First-principles data

DFT (r2SCAN) run on tetragonal intermetallic Zr5FeAu2 (space group P4mm) (remark: the magnetic order is undecided) finished: largest atomic magnetic moment = 1.85 μ_B, saturation magnetization = 0.05 T, absolute spin polarisation at the Fermi level = 11 %, min(E_non-FM) − EFM = 1 meV per magnetic atom
DFT (r2SCAN) run on orthorhombic manganese cobalt boride (MnCo2B) (space group Amm2) finished: largest atomic magnetic moment = 3.27 μ_B, saturation magnetization = 0.00 T, absolute spin polarisation at the Fermi level = 0.00 %, min(E_non-FM) − EFM = -7 meV per magnetic atom
DFT (r2SCAN) run on orthorhombic indium titanium oxide (InTiO) (space group Pmmn) finished: largest atomic magnetic moment = 0.48 μ_B, saturation magnetization = 0.00 T, absolute spin polarisation at the Fermi level = 0.00 %, min(E_non-FM) − EFM = -43 meV per magnetic atom
DFT (r2SCAN) run on trigonal ordered FeSn0.5Ge0.5 (space group P-3m1) (remark: the magnetic order is undecided) finished: largest atomic magnetic moment = 2.64 μ_B, saturation magnetization = 0.00 T, absolute spin polarisation at the Fermi level = 0.00 %, min(E_non-FM) − EFM = -4 meV per magnetic atom
DFT (r2SCAN) run on tetragonal intermetallic MnNi2Al2 (space group I4mm) (remark: the magnetic order is undecided) finished: largest atomic magnetic moment = 3.65 μ_B, saturation magnetization = 0.76 T, absolute spin polarisation at the Fermi level = 21 %, min(E_non-FM) − EFM = 0.0 meV per magnetic atom
r²SCAN+U run on BaFe4O7 (space group Pmmn) finished: largest atomic magnetic moment = 3.75 μ_B, saturation magnetization = 0.00 T, min(E_non-FM) − EFM = -227 meV per magnetic atom
DFT (r2SCAN) run on orthorhombic intermetallic V3In2Sn5 (space group Pmc2_1) finished: largest atomic magnetic moment = 2.17 μ_B, saturation magnetization = 0.00 T, absolute spin polarisation at the Fermi level = 0.00 %
r²SCAN+rVV10 run on orthorhombic lanthanum cobalt titanium sulfide (La2CoTiS5) (space group Pmc2_1) finished: largest atomic magnetic moment = 1.42 μ_B, saturation magnetization = 0.00 T
DFT (r2SCAN) run on FePdPt6 (space group Fm-3m) finished: largest atomic magnetic moment = 3.59 μ_B, saturation magnetization = 0.57 T, absolute spin polarisation at the Fermi level = 31 %, min(E_non-FM) − EFM = 60 meV per magnetic atom
DFT (r2SCAN) run on orthorhombic sodium vanadium oxide (NaV2O4) (space group Cmcm) finished: largest atomic magnetic moment = 1.08 μ_B, saturation magnetization = 0.00 T, min(E_non-FM) − EFM = -39 meV per magnetic atom
r²SCAN+rVV10 run on monoclinic silver ruthenium chloride (Ag3RuCl6) (space group C2) finished: largest atomic magnetic moment = 0.67 μ_B, saturation magnetization = 0.00 T, min(E_non-FM) − EFM = -6 meV per magnetic atom
DFT (r2SCAN) run on tetragonal samarium silver uranium oxide (SmAgUO5) (space group P4/nmm) (remark: 4f moments left out) finished: largest atomic magnetic moment = 1.19 μ_B, saturation magnetization = 0.00 T, absolute spin polarisation at the Fermi level = 0.00 %, min(E_non-FM) − EFM = -18 meV per magnetic atom